We ran r2SCAN on HSE06 geometries on La_Hf in HfSiO4 (space group I41/amd) (charge +1, spin 1, about C1 symmetry, nucleus: O with 1 Si at 1.66 Å and 2 Hf at 2.19 to 2.29 Å, 2.25 Å from the atom with the most spin) (remark: the defect's images may have set the spin's place; the sign means little, as η is near 1) and found that its quadrupole coupling eQVzz/h of ¹⁷O is 3.86 MHz.
When Ir_i in monoclinic HfO2 (space group P21/c) (charge +2, spin 1/2, about Ci symmetry, nucleus: O with 4 Hf at 2.19 to 2.28 Å, 2.64 Å from the atom with the most spin, mean of 2 alike) is calculated with PBEsol on HSE06 geometries (remark: the sign means little, as η is near 1), the quadrupole coupling eQVzz/h of ¹⁷O is -1.95 MHz.
We ran r2SCAN on HSE06 geometries on the F_O-Fe_Ga associate in beta-Ga2O3 (space group C2/m) (charge +1, spin 5/2, on the O site with 3 Ga at a mean 1.91 Å and the Ga site with 6 O at a mean 2.00 Å, about C1 symmetry, nucleus: O with 3 Ga at 1.87 to 2.12 Å and 1 Fe at 1.98 Å, 1.98 Å from the atom with the most spin) and found that its quadrupole coupling eQVzz/h of ¹⁷O is -2.25 MHz and its net spin on the atom (in its Voronoi cell) is 0.144 electrons.
When the La_Al-O_i associate in sapphire (Al2O3) (charge -1, spin 1/2, about C1 symmetry, nucleus: O with 2 Al at 1.85 Å, 1 O at 1.87 Å and 1 La at 2.44 Å, part of the defect and with the most spin) is calculated with r2SCAN on HSE06 geometries (remark: this charge is never the stable one), the quadrupole coupling eQVzz/h of ¹⁷O is -6.18 MHz and the net spin on the atom (in its Voronoi cell) is 0.488 electrons.
We ran DD-PBE0 on HSE06 geometries on the La_Zr-Vac_O associate in ZrSiO4 (space group I41/amd) (charge -2, spin 1/2, about Cs symmetry, nucleus: O with 1 Si at 1.72 Å and 2 Zr at 2.08 to 2.21 Å, 4.37 Å from the atom with the most spin, mean of 2 alike) (remark: the sign means little, as η is near 1) and found that its quadrupole coupling eQVzz/h of ¹⁷O is 2.33 MHz.
When the Al_Ti-F_O associate in rutile TiO2 (space group P42/mnm) (charge +1, spin 1/2, about C1 symmetry, nucleus: O with 2 Ti at 1.90 to 1.99 Å and 1 Al at 1.92 Å, 2.67 Å from the atom with the most spin) is calculated with HSE06 hybrid DFT (remark: the sign means little, as η is near 1), the quadrupole coupling eQVzz/h of ¹⁷O is 1.98 MHz and the field-gradient asymmetry η is 0.98.
We ran r2SCAN on HSE06 geometries on the Al_Hf-H_i associate in ordered Hf0.5Zr0.5O2 (space group Pc) (polar orthorhombic phase, Hf and Zr in alternate (001) planes, charge -1, spin 1/2, about C1 symmetry, nucleus: O with 2 Hf at 2.13 to 2.26 Å and 2 Zr at 2.15 to 2.21 Å, 2.21 Å from the atom with the most spin) (remark: this charge is never the stable one; the sign means little, as η is near 1) and found that its quadrupole coupling eQVzz/h of ¹⁷O is 1.03 MHz.
We ran r2SCAN on HSE06 geometries on Si on Zr's site next to Si on Zr's site in monoclinic ZrO2 (space group P21/c) (charge -1, spin 1/2, about C1 symmetry, nucleus: O with 1 Si at 1.81 Å and 3 Zr at 2.19 to 2.29 Å, 2.21 Å from the atom with the most spin) (remark: this charge is never the stable one) and found that its quadrupole coupling eQVzz/h of ¹⁷O is -2.60 MHz and its net spin on the atom (in its Voronoi cell) is 0.055 electrons.